Formula & Functional & Remark & Result & observed \\
\hline
film of V₃Sb(110) [Pm3̄n] on ScAlO₃(100) [Pnma] & r2SCAN+rVV10 with HSE06 band edges & this method failed a lab check: a barrier's change between two metals on one substrate & n-type SBH 2.20 eV; p-type SBH 4.34 eV & - \\
film of ScSi(001) [Cmcm] on Ca₃BN₃(110) [P4/mmm] & r2SCAN+rVV10 with HSE06 band edges & this method failed a lab check: a barrier's change between two metals on one substrate & n-type SBH -0.164 eV; p-type SBH 1.46 eV & - \\
film of Mg(101̄0) [P6₃/mmc] on Ge₂ON₂(010) [Cmc2₁] & r2SCAN+rVV10 with HSE06 band edges & this method failed a lab check: a barrier's change between two metals on one substrate & n-type SBH 1.32 eV; p-type SBH 3.14 eV & - \\
film of Sn(101) [I4₁/amd] on AgCoO₂(0001) [P6₃/mmc] & r2SCAN+rVV10 with HSE06 band edges & this method failed a lab check: a barrier's change between two metals on one substrate & n-type SBH 1.14 eV; p-type SBH 1.65 eV & - \\
film of PrCd(110) [Pm3̄m] on AlSb(110) [F4̄3m] & r2SCAN+rVV10 with HSE06 band edges & this method failed a lab check: a barrier's change between two metals on one substrate; 4f levels left out & n-type SBH 0.782 eV; p-type SBH 0.772 eV & - \\
Tm–InAlAs₂(001) interface & r2SCAN with HSE06 band edges & this method failed a lab check: a barrier's change between two contacts on one III–V crystal; this method failed a lab check: a barrier's change between two nitrides or other such compounds on Si or Ge; 4f levels left out & n-type SBH 0.540 eV; p-type SBH 0.820 eV & - \\
Fm-3m Pd(111) on Fd-3m ZnAl2S4(110), fit 2 & r2SCAN+rVV10 with HSE06 band edges & this method failed a lab check: a barrier's change between two metals on one substrate & n-type SBH 1.43 eV; p-type SBH 1.99 eV & - \\
film of LaRh(010) [Cmcm] on ScAuSn(100) [F4̄3m] & r2SCAN+rVV10 with HSE06 band edges & this method failed a lab check: a barrier's change between two metals on one substrate & n-type SBH 0.293 eV; p-type SBH -0.137 eV & - \\
film of TiW(100) [Fd3̄m] [bcc (100)] on MgB₄(101) [Pnma] & r2SCAN+rVV10 with HSE06 band edges & this method failed a lab check: a barrier's change between two metals on one substrate & n-type SBH 0.411 eV; p-type SBH 0.263 eV & - \\
film of Au(111) [Fm3̄m] on BiI₃(0001) [R3̄] & r2SCAN+rVV10 with HSE06 band edges & this method failed a lab check: a barrier's change between two metals on one substrate & n-type SBH -0.0939 eV; p-type SBH 2.10 eV & - \\
film of Nb₃Sn(100) [Pm3̄n] on Ba₂ZrS₄(001) [I4/mmm] & r2SCAN+rVV10 with HSE06 band edges & this method failed a lab check: a barrier's change between two metals on one substrate & n-type SBH -1.24 eV; p-type SBH 2.60 eV & - \\
Fm-3m Pt(100) on Fm-3m CeO2(111) & r2SCAN+rVV10 with HSE06 band edges & this method failed a lab check: a barrier's change between two metals on one substrate & n-type SBH 0.785 eV; p-type SBH 2.69 eV & - \\
film of SrAg₅(101̄0) [P6/mmm] on Sr₃P₄(100) [Fdd2], fit 3 & r2SCAN+rVV10 with HSE06 band edges & this method failed a lab check: a barrier's change between two metals on one substrate & n-type SBH 0.133 eV; p-type SBH 1.37 eV & - \\
Sc–BAs(001) interface & r2SCAN with HSE06 band edges & this method failed a lab check: a barrier's change between two contacts on one III–V crystal; this method failed a lab check: a barrier's change between two nitrides or other such compounds on Si or Ge & n-type SBH 0.748 eV; p-type SBH 1.01 eV & - \\
film of Nb(100) [Im3̄m] on ZrO₂(111̄) [P2₁/c] & r2SCAN+rVV10 with HSE06 band edges & this method failed a lab check: a barrier's change between two metals on one substrate & n-type SBH 1.13 eV; p-type SBH 4.07 eV & - \\
ZnO(101̄0) (wurtzite type)/In(101) interface & r2SCAN+rVV10 with HSE06 band edges & - & n-type SBH -0.125 eV & In on ZnO: Schottky barrier for electrons = 0.3 eV (300 K, n-type) \\
Pm-3m NbRh3(100) on Fd-3m C(100) & r2SCAN+rVV10 with HSE06 band edges & this method failed a lab check: a barrier's change between two metals on one substrate & n-type SBH 4.39 eV; p-type SBH 0.917 eV & - \\
film of Al(111) [Fm3̄m] on ZnPtF₆(011̄2) [R3̄] & r2SCAN+rVV10 with HSE06 band edges & this method failed a lab check: a barrier's change between two metals on one substrate & n-type SBH 0.565 eV; p-type SBH 3.70 eV & - \\
film of V(110) [Im3̄m] on HfSe₂(0001) [P3̄m1] & r2SCAN+rVV10 with HSE06 band edges & this method failed a lab check: a barrier's change between two metals on one substrate & n-type SBH 0.150 eV; p-type SBH 0.849 eV & - \\
Fm-3m Ag(110) on F-43m BeTe(110) & r2SCAN+rVV10 with HSE06 band edges & this method failed a lab check: a barrier's change between two metals on one substrate & n-type SBH 1.44 eV; p-type SBH 0.942 eV & - \\
film of LaH₂(111) [Fm3̄m] on Al₂O₃(100) [C2/m] & r2SCAN+rVV10 with HSE06 band edges & this method failed a lab check: a barrier's change between two metals on one substrate & n-type SBH 1.34 eV; p-type SBH 5.30 eV & - \\
P63/mmc Tb(10-10) on P63/m Si3N4(10-10) & r2SCAN+rVV10 with HSE06 band edges & this method failed a lab check: a barrier's change between two metals on one substrate; 4f levels left out & n-type SBH 3.40 eV; p-type SBH 2.39 eV & - \\
film of InTe(111) [Fm3̄m] on TlErS₂(0001) [R3̄m] & r2SCAN+rVV10 with HSE06 band edges & this method failed a lab check: a barrier's change between two metals on one substrate; 4f levels left out & n-type SBH 1.57 eV; p-type SBH 0.245 eV & - \\
Ta–GaSb(110) interface & r2SCAN with HSE06 band edges & this method failed a lab check: a barrier's change between two contacts on one III–V crystal; this method failed a lab check: a barrier's change between two nitrides or other such compounds on Si or Ge & n-type SBH 0.332 eV; p-type SBH 0.205 eV & - \\
HfSi2 on InAlP2(001) & r2SCAN with HSE06 band edges & this method failed a lab check: a barrier's change between two contacts on one III–V crystal; this method failed a lab check: a barrier's change between two nitrides or other such compounds on Si or Ge & n-type SBH 1.15 eV; p-type SBH 1.08 eV & - \\
film of Pt(110) [Fm3̄m] on Cu₃TaS₄(110) [P4̄3m], fit 2 & r2SCAN+rVV10 with HSE06 band edges & this method failed a lab check: a barrier's change between two metals on one substrate & n-type SBH 1.56 eV; p-type SBH 1.29 eV & - \\
MoSi₂–AlGaSb₂(110) interface & r2SCAN with HSE06 band edges & this method failed a lab check: a barrier's change between two contacts on one III–V crystal; this method failed a lab check: a barrier's change between two nitrides or other such compounds on Si or Ge & n-type SBH 0.239 eV; p-type SBH 0.609 eV & - \\
film of Ag(111) [Fm3̄m] on CsS(011) [Immm] & r2SCAN+rVV10 with HSE06 band edges & this method failed a lab check: a barrier's change between two metals on one substrate & n-type SBH 1.70 eV; p-type SBH 1.00 eV & - \\
Fm-3m Pt(100) on R-3 Zn2SiO4(21-31) & r2SCAN+rVV10 with HSE06 band edges & this method failed a lab check: a barrier's change between two metals on one substrate & n-type SBH 1.99 eV; p-type SBH 2.86 eV & - \\
LaAlO₃(112̄0) (rhombohedral perovskite type)/Cu(001) interface & r2SCAN+rVV10 with HSE06 band edges & - & n-type SBH 1.58 eV & - \\
BaO-terminated BaZrO₃(001) (cubic perovskite type)/Li(110) interface & r2SCAN+rVV10 with HSE06 band edges & - & n-type SBH 0.700 eV & - \\
Rh₂Si–Ge(001) interface & r2SCAN with HSE06 band edges & this method failed a lab check: a barrier's change between two contacts on one III–V crystal; this method failed a lab check: a barrier's change between two nitrides or other such compounds on Si or Ge & n-type SBH 0.625 eV; p-type SBH 0.0280 eV & - \\